Calculated properties

We ran DFT-PBE on BiSbSeTe2 (Pm) and found that its formation enthalpy is -0.23 eV per atom.

When PbTi3 (P63/mmc, No. 194) is calculated with DFT-PBE (remark: doubtful: it includes the strain energy of another functional's geometry), the formation enthalpy is -0.03 eV per atom.

When Cs3KLi2La2Cl12 (P-4m2, No. 115) is calculated with optB88-vdW (remark: doubtful: it includes the strain energy of another functional's geometry), the formation enthalpy is -2.62 eV per atom.

When HfTa2C3 (P2/m, No. 10) is calculated with PET-OMat-S (machine-learned potential), the formation enthalpy is -0.79 eV per atom.

We ran PET-OMAD-S (machine-learned potential) on Sc4InAl2N7 (R3m, No. 160) and found that its formation enthalpy is -1.49 eV per atom.

When RuNi (P4/mmm, No. 123) is calculated with DFT-PBEsol, the formation enthalpy is 0.16 eV per atom.

We ran LAK on InGaAsSb (R3m, No. 160) (remark: doubtful: it includes the strain energy of another functional's geometry) and found that its formation enthalpy is -0.38 eV per atom.

We ran DFT (LDA) on Sn3WO8 (Immm, No. 71) (remark: doubtful: it includes the strain energy of another functional's geometry) and found that its formation enthalpy is -2.06 eV per atom.